First-principles data

CaCu₂O₃ [Pmmn], hydrogen at the oxygen position (HO) (4-fold site), doped with 4.17% hydrogen; r²SCAN; DOS within ~0.4 eV of EF 0.274 states/eV per atom